Computed values

compound, system, theory, remark, "outward translational energy of desorbed HCl (estimated, 0.4378 eV recoil) [eV]", "outward translational energy of desorbed HCl (estimated, 0.5059 eV recoil) [eV]", "outward translational energy of desorbed HCl (estimated, 0.8432 eV recoil) [eV]"
"initially bare amorphous HfO2, then with 10.0 HCl per nm² added", "recoil ejection of HCl from the surface, outward-normal kick to the whole HCl, not covalently bound, Cl 1.31 Å below the topmost atom, 1.19 nm² surface cell at 0 K", r2SCAN molecular dynamics, not checked against measurements; a learned potential made the glass, 0.06, 0.14, 0.48